DFT results

- hydroxylated (101) face of α-cristobalite SiO$_{2}$ with 4.9 OH nm⁻² present as single silanols, gain peak (mostly the O-H stretch of weakly hydrogen-bonded OH bonded to Si; the highest in wavenumber of 3 such) in the infrared difference spectrum (after less before, reacting groups only, field normal to the surface, 20 cm-1 line width) of the step O-MoOCl3* + H → O-MoOCl2* + HCl (earlier: MoOCl4 binds at O-H and loses Cl as HCl), in-plane cell area of 1.6 nm²: r²SCAN+rVV10 (remark: such values missed their lab check in r2SCAN+rVV10; the product may have lower forms) harmonic wavenumber 3768 cm-1